Computed values

Compound  Symmetry  Method  Remark  ΔE relative to I4/mcm [meV per atom]
1T-SnSe2  P-3m1  rSCAN  doubtful: it includes the strain energy of another functional's geometry  -215.5